DFT results

Task: estimate the r²SCAN+U result for the cobalt titanium niobium oxide CoTiNbO₆ (P4₂nm, tetragonal).
Answer: electron effective mass 1.10 mₑ

Task: estimate the r²SCAN result for PaO₂F (P3m1, trigonal).
Answer: electron effective mass 20.00 mₑ

Task: estimate the r²SCAN+rVV10 result for the rubidium neptunium vanadium sulfide Rb₃Np₃VS₈ (R3̄m, rhombohedral).
Answer: electron effective mass 3.60 mₑ

Q: What does r²SCAN give for Cs3K2HgF9 (P-3m1)?
A: The electron effective mass is 13.00 mₑ.

Q: What does r²SCAN+rVV10 give for the lithium niobium bromide LiNbBr₆ (R3̄, rhombohedral)?
A: The electron effective mass is 1.60 mₑ.

Q: What does r²SCAN give for Y2MoSiO8 (I-4)?
A: The electron effective mass is 3.40 mₑ.

Q: What does r²SCAN give for Sr2ZnCoO2Se2 (P3m1)?
A: The electron effective mass is 5.90 mₑ.

Task: estimate the r²SCAN+rVV10 result for Cs₂TeAt₆ (Fm3̄m, cubic).
Answer: electron effective mass 0.18 mₑ

Task: estimate the r²SCAN+rVV10 result for CsCuThSe3 (Cmcm).
Answer: electron effective mass 0.96 mₑ

Q: What does r²SCAN give for La₂N₂Se (C2/c, monoclinic)?
A: The electron effective mass is 0.53 mₑ.

Task: estimate the r²SCAN+rVV10 result for K5AsS4Br2 (Amm2).
Answer: electron effective mass 1.90 mₑ

Task: estimate the r²SCAN result for CsZn₄(BO₃)(PO₄)₂ (P2₁/m, monoclinic).
Answer: electron effective mass 0.49 mₑ